{"compound": "ZrB2", "space_group": "P6/mmm", "system": "point defect Os_Zr", "method": "RPBE on r²SCAN geometries", "remark": "not checked against measurements; may not be converged with the cell's size", "solution energy (against bulk Os and bulk Zr) [eV]": 4.96}
{"compound": "added Mo atom in a-Sc2O3", "system": "charge state q = 0, lowest-energy site per supercell, averaged over supercells", "method": "DD-PBE0 on r²SCAN geometries", "remark": "not checked against measurements; a learned potential made the glass", "solution energy (against a free Mo atom) [eV]": -1.23}
{"compound": "added Ni atom in a-Y2Si2O7", "system": "charge state q = 0, lowest-energy site per supercell, averaged over supercells", "method": "r²SCAN", "remark": "not checked against measurements; a learned potential made the glass; the glass settled further in some cells", "solution energy (against bulk Ni) [eV]": 1.98, "solution energy (against a free Ni atom) [eV]": -2.62}
{"compound": "HfC", "space_group": "Fm-3m", "system": "Ir on Hf's site, rich limits set by the pure elements or spontaneous vacancies, ignoring other compounds", "method": "PBEsol on r²SCAN geometries", "remark": "not checked against measurements", "solution energy (Hf-rich, Ir from bulk Ir) [eV]": 3.72, "solution energy (C-rich, Ir from bulk Ir) [eV]": 2.51}
{"compound": "Ni2Si", "space_group": "Pnma", "system": "V_Si–Br complex, Br coordinated by 10 Ni, vacancy formation energy included, Br referenced to Br2 gas and removed Si to elemental Si", "method": "r²SCAN+rVV10 on rescaled r²SCAN geometries", "remark": "not checked against measurements", "solution energy (without zero-point energy) [eV]": 4.37, "solution energy (with zero-point energy from r2SCAN) [eV]": 4.39}
{"compound": "Pd2Si", "space_group": "P-62m", "system": "point defect Os_Pd, most stable of the symmetry-inequivalent sites", "method": "PBEsol on r²SCAN geometries", "remark": "not checked against measurements", "solution energy (against bulk Os and bulk Pd) [eV]": 1.72}
{"compound": "W2C", "space_group": "P-31m", "system": "point defect Rh_i", "method": "RPBE on r²SCAN geometries", "remark": "not checked against measurements", "solution energy (against bulk Rh) [eV]": 4.03}
{"compound": "Ni2Al3", "space_group": "P-3m1", "system": "point defect Os_Al, most stable of the symmetry-inequivalent sites", "method": "RPBE on r²SCAN geometries", "remark": "not checked against measurements", "solution energy (against bulk Os and bulk Al) [eV]": 2.26}
{"compound": "an extra Ru atom in amorphous Ge2As3Se5", "system": "charge +2, Fermi level at mid-gap, mean over cells' lowest sites", "method": "r²SCAN", "remark": "not checked against measurements; a learned potential made the glass; the guest binds to a flaw of the glass in some cells; the glass settled further in some cells", "solution energy (against bulk Ru) [eV]": 1.15, "solution energy (against a free Ru atom) [eV]": -5.12}
{"compound": "MgAl2O4 with an amorphous structure", "system": "one Kr atom, most favorable site in one cell, center to nearest glass atom 2.12 Å before insertion, shortest contact after insertion 2.61 Å for Kr–O", "method": "r²SCAN+rVV10", "remark": "not checked against measurements; a learned potential made the glass; bonds of the glass change", "solution energy (from the free gas, negative if bound) [eV]": 2.09, "zero-point correction to the solution energy [eV]": 0.02}
{"compound": "Ru2Al3", "space_group": "I4/mmm", "system": "Ti on Al's site, the lowest of the inequivalent sites, rich limits set by the pure elements or spontaneous vacancies, ignoring other compounds", "method": "r²SCAN", "remark": "not checked against measurements", "solution energy (Ru-rich, Ti from bulk Ti) [eV]": -1.76, "solution energy (Al-rich, Ti from bulk Ti) [eV]": -0.49}
{"compound": "Ti2N", "space_group": "P42/mnm", "system": "point defect Cd_N, element-rich limits at μi = μi(pure element) or where a vacancy formation energy reaches zero, other compounds neglected", "method": "PBEsol on r²SCAN geometries", "remark": "not checked against measurements", "solution energy (Ti-rich, Cd from bulk Cd) [eV]": 5.31, "solution energy (N-rich, Cd from bulk Cd) [eV]": 9.73}
{"compound": "added W atom in a-GeS2", "system": "charge state q = +2, electron chemical potential at midgap, average over the cells' most stable sites", "method": "HSE06 on r²SCAN geometries", "remark": "not checked against measurements; a learned potential made the glass; the guest binds to a flaw of the glass in some cells", "solution energy (against a free W atom) [eV]": -6.96}
{"compound": "TiAlN2", "space_group": "I41/amd", "system": "point defect Mg_i, alloy with ordered site occupancies", "method": "PBEsol on r²SCAN geometries", "remark": "not checked against measurements; a lower, disordered structure isn't counted; it pushes an atom of Al off its site", "solution energy (against bulk Mg) [eV]": 8.46}
{"compound": "Ni3Si", "space_group": "Pm-3m", "system": "Mg on Si's site", "method": "r²SCAN", "remark": "not checked against measurements", "solution energy (against bulk Mg and bulk Si) [eV]": 1.65}
{"compound": "MoP", "space_group": "P-6m2", "system": "point defect Pd_P, element-rich limits at μi = μi(pure element) or where a vacancy formation energy reaches zero, other compounds neglected", "method": "RPBE on r²SCAN geometries", "remark": "not checked against measurements", "solution energy (Mo-rich, Pd from bulk Pd) [eV]": 1.72, "solution energy (P-rich, Pd from bulk Pd) [eV]": 2.97}
{"compound": "ZrSi2", "space_group": "Cmcm", "system": "point defect Ge_i", "method": "RPBE on r²SCAN geometries", "remark": "not checked against measurements; it pushes an atom of Si off its site", "solution energy (against bulk Ge) [eV]": 3.19}
{"compound": "amorphous SnO2", "system": "one N2 molecule, at one cell's lowest site, centred 2.63 Å from the nearest atom of the undisturbed glass, closest contact N to O 2.61 Å", "method": "rev-vdW-DF2 on r²SCAN+rVV10 geometries", "remark": "not checked against measurements; a learned potential made the glass; for the intact gas, which may also react with the glass", "solution energy (from the free gas, negative if bound) [eV]": 0.11}
{"compound": "interstitial Ti atom in organosilicate glass (SiCOH) with 25% CH2 bridges", "system": "charge state q = +3, electron chemical potential at midgap, average over the cells' most stable sites", "method": "r²SCAN", "remark": "not checked against measurements; the glass is a bond-switching model", "solution energy (against bulk Ti) [eV]": 5.92, "solution energy (against a free Ti atom) [eV]": 1.27}
{"compound": "an extra W atom in hydrogenated amorphous carbon (a-C:H) with 36% H", "system": "charge +2, Fermi level at mid-gap, mean over cells' lowest sites", "method": "PBEsol on r²SCAN geometries", "remark": "not checked against measurements; the glass is a bond-switching model; an electronic state is unsure; the glass settled further in some cells", "solution energy (against bulk W) [eV]": 6.23, "solution energy (against a free W atom) [eV]": -2.92}
{"compound": "added Y atom in a-Ni50Zr50", "system": "relaxation started from the biggest holes in the network, averaged over sites", "method": "r²SCAN", "remark": "not checked against measurements; a learned potential made the glass", "solution energy (against bulk Y) [eV]": 0.75, "solution energy at the easiest hop's saddle (against bulk Y) [eV]": 2.15}
{"compound": "Ti2AlC", "space_group": "P63/mmc", "system": "Pt on Al's site", "method": "PBEsol on r²SCAN geometries", "remark": "not checked against measurements", "solution energy (against bulk Pt and bulk Al) [eV]": -0.13}
{"compound": "RhSi", "space_group": "Pnma", "system": "Mg on Rh's site, rich limits set by the pure elements or spontaneous vacancies, ignoring other compounds", "method": "PBEsol on r²SCAN geometries", "remark": "not checked against measurements", "solution energy (Rh-rich, Mg from bulk Mg) [eV]": 2.11, "solution energy (Si-rich, Mg from bulk Mg) [eV]": 0.34}
{"compound": "added B atom in a-WSi2", "system": "relaxation started from the biggest holes in the network, averaged over sites", "method": "r²SCAN", "remark": "not checked against measurements; a learned potential made the glass", "solution energy (against bulk B) [eV]": 0.50}
{"compound": "added Ir atom in a-Sc2O3", "system": "charge state q = +3, electron chemical potential at midgap, average over the cells' most stable sites", "method": "HSE06 on r²SCAN geometries", "remark": "not checked against measurements; a learned potential made the glass", "solution energy (against a free Ir atom) [eV]": -3.36}
{"compound": "V2AlC", "space_group": "P63/mmc", "system": "point defect O_i, O incorporated from H2O with loss of H2, at its preferred site coordinated to 3 Al and 2 V", "method": "PBEsol on rescaled r²SCAN geometries", "remark": "not checked against measurements", "solution energy (without zero-point energy) [eV]": -0.54, "solution energy (with zero-point energy from r2SCAN) [eV]": -0.75}
{"compound": "amorphous SiOₓ with x = 1.5 (modelled as Si44O66)", "system": "one Ar atom, at one cell's lowest site, centred 3.1 Å from the nearest atom of the undisturbed glass, closest contact Ar to O 3.13 Å", "method": "rev-vdW-DF2 on r²SCAN+rVV10 geometries", "remark": "not checked against measurements; the glass is a bond-switching model", "solution energy (from the free gas, negative if bound) [eV]": -0.22}
{"compound": "an extra La atom in amorphous Ta3N5", "system": "charge +3, Fermi level at mid-gap, mean over cells' lowest sites", "method": "r²SCAN", "remark": "not checked against measurements; a learned potential made the glass", "solution energy (against bulk La) [eV]": -6.20, "solution energy (against a free La atom) [eV]": -10.13}
{"compound": "Pt", "space_group": "Fm-3m", "system": "bound vacancy–iodine pair, relative to the vacancy-free host, I adjacent to 12 Pt, HI as I source and H2 as by-product", "method": "r²SCAN+rVV10 on rescaled r²SCAN geometries", "remark": "not checked against measurements; run without spin, though r2SCAN would give the crystal moments", "solution energy (without zero-point energy) [eV]": 2.42, "solution energy (with zero-point energy from r2SCAN) [eV]": 2.42}
{"compound": "added Ni atom in a-La2O3", "system": "charge state q = +1, electron chemical potential at midgap, average over the cells' most stable sites", "method": "HSE06 on r²SCAN geometries", "remark": "not checked against measurements; a learned potential made the glass; the glass settled further in some cells", "solution energy (against a free Ni atom) [eV]": -3.64}
{"compound": "Ti5Si3", "space_group": "P63/mcm", "system": "point defect Sb_i", "method": "r²SCAN", "remark": "not checked against measurements; it pushes an atom of Si off its site", "solution energy (against bulk Sb) [eV]": 0.60}
{"compound": "IrSi", "space_group": "Pnma", "system": "interstitial Ti", "method": "PBEsol on r²SCAN geometries", "remark": "not checked against measurements; it pushes an atom of Ir off its site", "solution energy (against bulk Ti) [eV]": 1.30}